First-principles data

[PBE] GeSi5 (Imm2), (010) slab, 11.6 Å slab, dangling bonds saturated with H: calculated smallest direct gap = 0.938 eV
[PBE] Ta (Im-3m), (111) slab, 10.5 Å thick layer: work function = 3.8 eV; vs measured: work function = 4 eV (bcc, single crystal, (111) face, thermionic emission)
[PET-OMat-S (machine-learned potential)] ordered Sc0.25Al0.75N (Pmm2), substitutional lead on the aluminum site (Pb_{Al}) (site 2 of 2), 1 in every 12 substituted: energy of substitution = 5.2 eV
[WC] Fe3Pt4Ni5 (Pmmm), Zn substituting for Pt (site 1 of 2), 25% Zn: near-Fermi-level density of states (DOS, window half-width ≈ 0.4 eV) = 0.927 states/eV per atom, spin polarisation near the Fermi level = -53.59 %, net magnetic moment of the simulation cell (spin only) = 12.95 μB, maximum atom-resolved spin moment = 2.990 μB
[PBEsol+D3(BJ)] InSbSTe2 (R3m), isolated sheet, 2 monolayers (remark: doubtful): CBM depth below vacuum = 5.3 eV
[LDA] TiV3O8 (Cmmm), Cl substituting for O (site 1 of 3), 1 in 16: near-Fermi-level density of states (DOS, window half-width ≈ 0.4 eV) = 0.518 states/eV per atom, spin polarisation near the Fermi level = 58.92 %, net magnetic moment of the simulation cell (spin only) = 6.316 μB, maximum atom-resolved spin moment = 0.867 μB
[PBEsol] ScPb2TaO6 (Amm2), neutral O vacancy (next to 1 Ta), 30-atom cell: maximum change in position of a host atom = 0.583 Å
[SevenNet-l3i5 (machine-learned potential)] α-Si3N4: formation energy from the elements = -1.1 eV per atom; vs measured: formation enthalpy = -828.9 kJ/mol (α)
[SevenNet-l3i5 (machine-learned potential)] iron cobalt silicide (FeCoSi4) (R-3m): formation energy from the elements = -0.5 eV per atom
[PBE] FeCo3, (001) film, about 8 Å thick ({111} on the underlying cubic axes): magnetic moment per atom = 1.9 μ_B/atom
[MACE-MPA-0 (machine-learned potential)] tantalum silicide (TaSi) (Fm-3m): V/N = 16 Å3/atom
[HSE06@PBE] reidite (ZrSiO4) (I4_1/a), (001) slab, 8.0 Å thick layer: CBM depth below vacuum = 2.6 eV
[optB88-vdW] HfZr2N3 (C2/m), (010) surface, 9.6 Å film (remark: doubtful: it includes the strain energy of another functional's geometry): surface energy σ = 3.0 J/m²
[LDA] manganese vanadium oxide (MnVO4) (Cmcm): magnetic moment per atom = 0.3 μ_B/atom
[PBE] TiW (P21/m), (100) surface, 5.5 Å film: ⟨d_NN⟩ = 2.620 Å, extent of the slab's atomic coordinates along the surface normal = 4.507 Å, minimum atomic pair distance r_min = 2.511 Å
[HSEsol] K2WO4 (C2/m), neutral O vacancy (site 1 of 3), 28-atom cell: calculated largest energy gap near the Fermi level = 3.778 eV, calculated gap between the highest occupied and lowest unoccupied levels = 3.778 eV
[PBE+D3(BJ)] SnSiO4 (Pmn21), (100) surface, 7.4 Å film: ionisation energy = 6.2 eV
[PBE] L10 PdPt, (101) slab, 6.8 Å thick layer: surface energy σ = 1.5 J/m²
[PBEsol] intermetallic HfCo2 (Fd-3m): near-Fermi-level density of states (DOS, window half-width ≈ 0.4 eV) = 1.223 states/eV per atom, maximum atom-resolved spin moment = 0.651 μB
[PBE+D3(BJ)] Rh2O3(II)-type Al2O3 (remark: doubtful: it includes the strain energy of another functional's geometry): formation energy from the elements = -3.0 eV per atom; vs measured: Al2O3 (corundum, R-3c): formation enthalpy = -1675.7 kJ/mol (298 K, internally consistent dataset, optimised value)
[LDA] SbVC2 (R3m), isolated sheet, number of layers: 1 (remark: doubtful): ionisation energy = 6.2 eV
[PBE] sillimanite (Al2SiO5), substitutional chromium on the silicon site (Cr_{Si}), 1 in every 4 substituted: energy of substitution = 3.6 eV
[PET-MAD-S 1.6 (machine-learned potential)] yttrium scandium nitride (YSc2N3) (P-3m1): stiffness matrix element C44 = 146.3 GPa
[r²SCAN] rock-salt SnP: near-Fermi-level density of states (DOS, window half-width ≈ 0.4 eV) = 0.314 states/eV per atom
[HSE06@PBE] potassium gold chloride (KAuCl4) (I4/mcm), (100) slab, 10.6 Å thick layer: calculated smallest direct gap = 2.927 eV
[r2SCAN+D3(BJ)] ordered Hf0.5Zr0.5SnS4 (Pm): conduction-band effective mass = 0.77 m₀
[LDA] alpha-Y, (10-10) slab, 18.7 Å thick layer: work function = 3.4 eV; vs measured: Y (hcp, P63/mmc): work function = 3.1 eV (polycrystal)
[PBEsol] magnesium niobium oxide (MgNb2O5) (Cmcm), (001) slab, 9.8 Å thick layer: ionisation energy = 4.7 eV
[PBE+D3(BJ)] ordered In2S1.5Te1.5 (Cm): avg. interlayer spacing = 9.484 Å
[PBE] Ir2P (Fm-3m), (111) surface, 12.9 Å film: surface energy σ = 1.9 J/m²
[PBEsol] Sb4SeS5 (P21/m), P substituting for Se, 1 in 4: lattice parameter a = 10.83 Å, cell length b = 3.841 Å, lattice constant c = 11.47 Å, ⟨d⟩ from the doped site to its 3 NNs = 2.594 Å, volume change per atom = -0.906 %
[MACE-MPA-0 (machine-learned potential)] ordered Sr0.5Ca0.5RuO3 (I-42m): highest zone-center phonon frequency of the computed cell = 620.3 cm-1